{"formula": "the reaction NH3* → NH2* + H* on Ir(111) precovered with 2.9 PF3 per nm²", "case": "1.03 nm² cell", "xc": "RPBE//rev-vdW-DF2", "activation barrier relative to the adsorbed reactant [eV]": 1.44, "reverse barrier height, E_b,rev, from products at infinite separation on the surface [eV]": 0.86, "transition-state energy relative to that on the clean surface, both referenced to the gas phase [eV]": 0.04}
{"formula": "cyclo[CCCH2CHCHCHCHCH]* + * → cyclo[CCCH2CHCCHCHCH]* + H* over Rh(100)", "xc": "optB88-vdW//rev-vdW-DF2", "remark": "the same calculation in rev-vdW-DF2 missed its lab check", "activation barrier relative to the adsorbed reactant [eV]": 0.61}
{"formula": "the reaction MoI4* → MoI3* + I* on Mo(110) precovered with 10.7 O per nm²", "case": "1.12 nm² cell", "xc": "RPBE//rev-vdW-DF2", "remark": "the layer rearranges into a higher form than its reference, and a lower one may exist; it may split as it lands; the layer has a lower arrangement that the search missed; the saddle has no imaginary mode on a rigid slab", "activation barrier relative to the adsorbed reactant [eV]": 0.93}
{"formula": "reaction iPr-amd* → CH3CH(CH3)NC(CH3)NC(CH3)CH3* + H* on Al-terminated NiAl(100)", "case": "iPr-amd: N,N'-diisopropylacetamidinate", "xc": "optB88-vdW//rev-vdW-DF2", "remark": "the same calculation in rev-vdW-DF2 missed its lab check", "activation barrier relative to the adsorbed reactant [eV]": 0.63}
{"formula": "dissociation of adsorbed Ta(CH3OH)(CH3O)4(NH2) to adsorbed Ta(CH3O)4(NH2) and CH3OH on N-terminated ε-TaN(10-11)", "xc": "rev-vdW-DF2", "remark": "this method missed its lab check", "activation barrier relative to the adsorbed reactant [eV]": 0.30}
{"formula": "reaction HfH(cyclo[CCHCHCHCH])Cp(NH)* → HfHCp(NH)* + cyclo[CCHCHCHCH]* on Hf/N-terminated HfN(100)", "xc": "RPBE//rev-vdW-DF2", "remark": "only an estimate, as no saddle converged", "activation barrier relative to the adsorbed reactant [eV]": 1.35}
{"formula": "bond-breaking step CH2OH* → CH2* + OH* on η2-CuAl(001) (b < c < a) terminated in Al/Cu", "xc": "r2SCAN+rVV10//rev-vdW-DF2", "remark": "the same calculation in rev-vdW-DF2 missed its lab check", "activation barrier relative to the adsorbed reactant [eV]": 0.71}
{"formula": "fragmentation of surface-bound Si3H8 into SiH3SiH2 and SiH3 adsorbates on Si-terminated TaSi2(10-12) after preadsorption of 7.9 × 10¹⁴ Br atoms/cm²", "case": "simulation cell of 1.53 nm² in the surface plane", "xc": "rev-vdW-DF2", "remark": "this method missed its lab check on clean surfaces' barriers; the surface itself rearranges; an adsorbed state may be short-lived; it may split as it lands; the layer has a lower arrangement that the search missed; the layer rearranges into a higher form than its reference, and a lower one may exist; may include a further rebuilding of the surface; only an estimate, as no saddle converged", "activation barrier relative to the adsorbed reactant [eV]": 2.59}
{"formula": "the reaction SiH2I2* → SiHI2* + H* on Si-terminated tetragonal MoSi2(112) precovered with 1.8 C6H6 per nm²", "case": "1.65 nm² cell", "xc": "r2SCAN+rVV10//rev-vdW-DF2", "remark": "the same calculation in rev-vdW-DF2 missed its lab check on clean surfaces' barriers", "activation barrier relative to the adsorbed reactant [eV]": 0.36, "transition-state energy referenced to the vapour-phase reactant [eV]": -0.33}
{"formula": "dissociation of adsorbed CH3N(CH3)CHC(CH2)O into adsorbed CH3N(CH2)CHC(CH2)O and H on Ni/Si-terminated NiSi(010) (b < a < c setting)", "xc": "r2SCAN+rVV10//rev-vdW-DF2", "remark": "the same calculation in rev-vdW-DF2 missed its lab check", "activation barrier relative to the adsorbed reactant [eV]": 1.34}
{"formula": "reaction Ru(Me-amd)2(CO)2* → Ru(Me-amd)(CO)2* + Me-amd* on Ru/Si-terminated CsCl-type RuSi(110)", "case": "Me-amd: N,N'-dimethylacetamidinate", "xc": "optB88-vdW//rev-vdW-DF2", "remark": "the same calculation in rev-vdW-DF2 missed its lab check; the path may rise further; only an estimate, as no saddle converged", "activation barrier relative to the adsorbed reactant [eV]": 0.44, "transition-state energy referenced to the vapour-phase reactant [eV]": -0.95}
{"formula": "reaction Cu(dmap)2* → Cu(dmap)* + dmap* on Al-terminated θ-CuAl2(001)", "case": "dmap: 1-dimethylamino-2-propoxide", "xc": "optB88-vdW//rev-vdW-DF2", "remark": "the same calculation in rev-vdW-DF2 missed its lab check; a bond is so stretched that an adsorbate may be little more than its pieces", "activation barrier relative to the adsorbed reactant [eV]": 0.15}
{"formula": "reaction Co(tmeda)Cl* → CoCl* + tmeda* on Co/Si-terminated CoSi(100)", "case": "tmeda: tetramethylethylenediamine", "xc": "rev-vdW-DF2", "remark": "this method missed its lab check", "activation barrier relative to the adsorbed reactant [eV]": 0.65}
{"formula": "the reaction chd* → cyclo[CH2CHCHCHCHCH]* + H* on Ru(0001) precovered with 11.8 H per nm²", "case": "1.02 nm² cell, chd: 1,3-cyclohexadiene", "xc": "r2SCAN+rVV10//rev-vdW-DF2", "remark": "the same calculation in rev-vdW-DF2 missed its lab check on clean surfaces' barriers", "activation barrier relative to the adsorbed reactant [eV]": 0.23, "transition-state energy relative to that on the clean surface, both referenced to the gas phase [eV]": 1.06}
{"formula": "surface reaction H2O_ads → OH_ads + H_ads on RuAl(110), Al/Ru termination", "xc": "RPBE//rev-vdW-DF2", "activation barrier relative to the adsorbed reactant [eV]": 0.69, "transition-state energy referenced to the vapour-phase reactant [eV]": 0.51}
{"formula": "SiFI3(ads) → SiFI2(ads) + I(ads) on CoSi2(110) with mixed Co/Si termination", "xc": "r2SCAN+rVV10//rev-vdW-DF2", "remark": "the same calculation in rev-vdW-DF2 missed its lab check", "activation barrier relative to the adsorbed reactant [eV]": 0.32, "transition-state energy referenced to the vapour-phase reactant [eV]": -0.83}
{"formula": "the reaction SiH2Cl2* → SiHCl2* + H* on Si-terminated PtSi(011) (axes b < a < c) precovered with 3.8 CH2CHCH2 per nm²", "case": "1.58 nm² cell", "xc": "RPBE//rev-vdW-DF2", "remark": "the reactant is unbound in this method, so this means little", "activation barrier relative to the adsorbed reactant [eV]": 1.26}
{"formula": "reaction Ni(CH2CHCH2)2* → Ni(CH2CHCH2)* + CH2CHCH2* on Ni-terminated δ-Ni2Si(100) (axes b < a < c) precovered with 6.7 CH3 per nm²", "case": "simulation cell of 1.05 nm² in the surface plane", "xc": "optB88-vdW//rev-vdW-DF2", "remark": "the same calculation in rev-vdW-DF2 missed its lab check on clean surfaces' barriers; the layer rearranges into a higher form than its reference, and a lower one may exist; DFT didn't follow the whole path", "activation barrier relative to the adsorbed reactant [eV]": 1.59, "transition-state energy referenced to the vapour-phase reactant [eV]": 0.93}
{"formula": "reaction SiH3Cl* → SiH2Cl* + H* on Si-terminated IrSi(011) (axes b < a < c) precovered with 2.5 CH2CHCH2 per nm²", "case": "simulation cell of 1.57 nm² in the surface plane", "xc": "RPBE//rev-vdW-DF2", "remark": "the layer rearranges into a higher form than its reference, and a lower one may exist; DFT didn't follow the whole path; the reactant is unbound in this method, so this means little", "activation barrier relative to the adsorbed reactant [eV]": 0.99}
{"formula": "Al(C2H5)Cl2(a) → Al(C2H5)Cl(a) + Cl(a) on the Al-terminated (10-11) face of Ni2Al3", "xc": "r2SCAN+rVV10//rev-vdW-DF2", "remark": "the same calculation in rev-vdW-DF2 missed its lab check", "activation barrier relative to the adsorbed reactant [eV]": 0.44, "transition-state energy referenced to the vapour-phase reactant [eV]": -2.08}
{"formula": "reaction AlH3(N(CH3)3)* → AlH2(N(CH3)3)* + H* on Al/Sc-terminated Al3Sc(111) precovered with 3.4 N(CH3)2 per nm²", "case": "simulation cell of 1.16 nm² in the surface plane", "xc": "rev-vdW-DF2", "remark": "this method missed its lab check on clean surfaces' barriers; the layer rearranges into a higher form than its reference, and a lower one may exist; an adsorbed state may be short-lived", "activation barrier relative to the adsorbed reactant [eV]": 0.09}
{"formula": "AlH2Br(ads) → AlH2(ads) + Br(ads) on Al-terminated D023-ZrAl3(110)", "xc": "optB88-vdW//rev-vdW-DF2", "remark": "the same calculation in rev-vdW-DF2 missed its lab check", "activation barrier relative to the adsorbed reactant [eV]": 0.23, "transition-state energy referenced to the vapour-phase reactant [eV]": -1.92}